compound	space group	method	electronic DOS in a window of about ±0.2 eV centered on the Fermi energy [states/eV per atom]	mean Fermi speed [10⁵ m/s]
MoAl₂	I4/mmm, no. 139	DFT-r2SCAN	0.865	3.220